Simulation summary

Pm-3m NbIr3(111) on P42/mnm TiO2(101) by r2SCAN+rVV10 (remark: this method failed a lab check: work of separation) => W_sep 2.26 J m-2
Bi substituting for Si at the Ti5Si3(0001)/Si(111) interface, 1.95×10¹⁴ per cm² by HSE06 (remark: a nearly equal site gives another shift; this method puts another site lower; an idealized interface; the same calculation in r2SCAN failed its lab check) => Schottky barrier height for electrons, φBn 0.40 eV, barrier height for hole injection from the contact 0.76 eV
Nb(110) on Sc2O3(110) (bixbyite structure) by r2SCAN+rVV10 => interfacial distance 1.94 Å
ReB2 on AlGaN2(0001) by r2SCAN with HSE06 band edges (remark: this method failed its lab check) => Ec − EF at the interface 0.24 eV, EF − Ev at the interface 3.94 eV